Computed values

Task: estimate the r2SCAN + Kubo-Greenwood on PBEsol geometries result for Al lattice sites left vacant at random in PdAl (space group P2₁3, #198) (12% of Al sites, equivalent to 6.2 per 100 total lattice sites, no thermal vibrations, isotropic average) (remark: not checked against measurements).
Answer: residual (zero-temperature) resistivity 68.1 uOhm cm and residual electrical resistivity normalized by defect concentration 11 μΩ cm per % of sites

Q: What does LDA + Kubo-Greenwood on PBEsol geometries give for randomly placed Si atoms on V sites in V3Si (space group Pm-3n) (6.2 per 100 lattice sites, or 8% of the V sites, atoms at rest, averaged over directions) (remark: not checked against measurements)?
A: The residual (zero-temperature) resistivity is 115 uOhm cm and the residual electrical resistivity normalized by defect concentration is 18 μΩ cm per % of sites.

Q: What does PBEsol + Kubo-Greenwood give for amorphous CoSi (melt-quenched, atoms at rest) (remark: the same calculation in r2SCAN missed its lab check on glasses; the true value may be far higher, owing to localization; a learned potential made the glass)?
A: The ρ(T → 0) is 281 uOhm cm.

Task: estimate the LDA + Kubo-Greenwood on PBEsol geometries result for randomly located carbon interstitial defects (C_i) in W (space group Im3̄m, #229) (concentration of 6.0 per 100 host sites, no thermal vibrations, isotropic average) (remark: not checked against measurements; spin-orbit coupling, which is left out, would probably raise it).
Answer: residual (zero-temperature) resistivity 37.0 uOhm cm and residual electrical resistivity normalized by defect concentration 6.2 μΩ cm per % of sites

Task: estimate the r2SCAN + Kubo-Greenwood on PBEsol geometries result for W lattice sites left vacant at random in WSi₂ (space group I4/mmm, #139) (17% of W sites, equivalent to 5.8 per 100 total lattice sites, no thermal vibrations, isotropic average) (remark: not checked against measurements; the cells have too few levels near the Fermi level for a sure extrapolation; the true value may be far higher, owing to localization; the host has few or slow carriers, so it may be off severalfold).
Answer: residual (zero-temperature) resistivity 689 uOhm cm and residual electrical resistivity normalized by defect concentration 120 μΩ cm per % of sites

Task: estimate the r2SCAN + Kubo-Greenwood on PBEsol geometries result for randomly placed Al atoms on Ta sites in TaC (space group Fm-3m) (2.9 per 100 lattice sites, or 6% of the Ta sites, atoms at rest, averaged over directions) (remark: not checked against measurements; over 15% unsure, as the sampled cells differ).
Answer: residual (zero-temperature) resistivity 12.0 uOhm cm and residual electrical resistivity normalized by defect concentration 4.2 μΩ cm per % of sites

Task: estimate the r2SCAN + Kubo-Greenwood on PBEsol geometries result for carbon atoms randomly occupying nitrogen lattice sites in Ta₂N (space group P3̄m1, #164) (36% of N sites, equivalent to 12.1 per 100 total lattice sites, no thermal vibrations, isotropic average) (remark: not checked against measurements; the extrapolation to zero broadening is over 20% unsure; may be somewhat high, as the method gives the perfect crystal a resistivity too).
Answer: residual (zero-temperature) resistivity 5.2 uOhm cm and residual electrical resistivity normalized by defect concentration 0.43 μΩ cm per % of sites

Q: What does r2SCAN + Kubo-Greenwood on PBEsol geometries give for amorphous-phase Ti₃Al (static configuration from a melt quench) (remark: this method missed its lab check on glasses; a learned potential made the glass)?
A: The ρ(T → 0) is 182 uOhm cm.